{"formula": "orthorhombic VNiB", "sg": "Cmcm", "xc": "DFT (PBE)", "bulk modulus [GPa]": 241}
{"formula": "MgMnRh2", "sg": "Fm-3m", "xc": "r2SCAN meta-GGA", "enthalpy of formation [eV atom⁻¹]": -0.5}
{"formula": "Gd3Mg5Tl4", "sg": "P2/m", "xc": "r2SCAN meta-GGA", "average volume per atom [Å³/atom]": 25}
{"formula": "GaMoF6", "sg": "R-3", "xc": "r2SCAN+U", "remark": "the magnetic order is undecided", "max. atomic moment [Bohr magnetons]": 1.78, "J_s [T]": 0.34, "energy by which FM order is favored over the best competing order [meV per magnetic atom]": 0.0}
{"formula": "hexagonal lithium strontium phosphate", "sg": "P6_3", "xc": "r2SCAN meta-GGA", "average volume per atom [Å³/atom]": 13}
{"formula": "cubic EuIr3B", "sg": "Fd-3m", "xc": "r2SCAN meta-GGA", "max. atomic moment [Bohr magnetons]": 6.55, "J_s [T]": 0.83, "absolute spin polarisation at the Fermi level [%]": 42, "energy by which FM order is favored over the best competing order [meV per magnetic atom]": 20}
{"formula": "Y2HfO5", "sg": "Cc", "xc": "HSE06 hybrid DFT", "net magnetic moment μ [Bohr magnetons per atom]": 0.0}
{"formula": "Ra2MnO4", "sg": "Fmm2", "xc": "r2SCAN+rVV10", "calculated density [g/cc]": 8.70, "decomposition energy (negative if stable) [meV per atom]": 39, "cohesive energy [eV atom⁻¹]": 5.19}